DFT results

Task: estimate the r²SCAN result for LiSmGe in #189.
Answer: solar absorptance at zero transmittance 52 %, light transmittance τv of a 10 nm layer 20 %, spectral width of the hyperbolic regime 0.00 eV and average interband ε₂ between 800 and 2500 nm 13